In3SnPb2Sb3 [R3] was studied in DFT-PBEsol, where its formation energy from the elements equals 0.01 eV/atom. Within PET-OMAD-S (machine-learned potential), Cd2Hg2ZnS5 [R3m] (+1.5% (0001) biaxial strain) is found to have a min. optical phonon freq. at Γ (imag. as negative) of 20.07 1/cm. Within PET-OMat-S (machine-learned potential), Ba2Zn2SiPb [P-6m2] (shear strain of +2.25% between the [1-100] and [11-20] directions) is found to have a strain energy per atom of 1.001 meV per atom and a τ of 0.473 GPa. YScAg2 [P4/mmm] was studied in DFT-PBEsol, where its basal-plane ρλ equals 11.51 10⁻¹⁶ Ω m² and its ρλ along the c-axis equals 15.15 10⁻¹⁶ Ω m².